Calculated properties

a (100)-oriented Rh3Ga surface [I4/mmm, tetragonal] (thickness t = 7.7 Å) was studied in LDA, where its workfunction equals 5.21 eV.
BaGaAl [P4/nmm, tetragonal] was studied in OFR2, where its calculated energy separation between the highest filled and lowest empty states equals 0.000 eV.
Within r²SCAN, a Cl dopant on a S site (Cl_S) in TiSn3S4Te4 [C2/m, monoclinic] (1 out of 12) is found to have a lattice constant a of 13.01 Å, a cell parameter along the b axis of 8.499 Å, a lattice parameter c of 7.354 Å, an average distance from the dopant site to its 3 nearest neighbors of 2.795 Å and a change in cell volume per atom of 0.768 %.
The neutral P vacancy (V_P) in Pd8Zn2P [P4/mmm, tetragonal] (44-atom cell, chemical potentials of the pure elements) was studied in HSE (remark: doubtful: it includes the strain energy of another functional's geometry), where its energy of formation equals 4.07 eV.
a (110)-oriented CaMgLaAg surface [P4mm, tetragonal] (thickness t = 8.0 Å) was studied in r²SCAN, where its workfunction equals 3.04 eV.
The (100) surface of TiNiSi2 [P4/nmm] (10.7 Å film) was studied in vdW-DF (remark: doubtful: it includes the strain energy of another functional's geometry), where its surface energy per unit area equals 1.94 J/m².
Within HSE, In2S2Se [Cm, monoclinic] is found to have a lattice constant a of 14.86 Å, a cell parameter along the b axis of 14.87 Å and a lattice parameter c of 13.68 Å.
A neutral Al self-interstitial (Al_i) in La2CuAl3 [P6_3/mmc, hexagonal] (simulation box of 36 atoms) was studied in SG4, where its DOS within ~0.4 eV of E_F equals 0.545 states/eV per atom.